Compound; Case; Method; Remark; Result
one Co atom on free-standing nanoporous graphene with a H-terminated one-ring pore (6 C atoms removed, 6 rim atoms each bonded to one H); at its adsorption site; r2SCAN+rVV10; this method missed its lab check; atom–sheet distance, measured from the sheet's mid-plane 1.52 Å
loss of one H atom from adsorbed BH₃ to the Mo(110) surface, leaving BH₂* and H*, at an oxygen precoverage of 8.0 atoms per nm²; supercell area of 1.12 nm²; rev-vdW-DF2; "this method missed its lab check on clean surfaces' barriers; any barrier to entering the layer is left out"; Ea,app (from the gas-phase reactant) -1.81 eV